- AgIn2Na3 (#227), Cd substitutional on Ag (CdAg), 1 in 4: AM05 (remark: doubtful: it includes the strain energy of another functional's geometry) substitution energy 0.02 eV
- HgSSeZn (#25), I substitutional on Se (ISe), 1 in 8: r2SCAN substitution energy 0.95 eV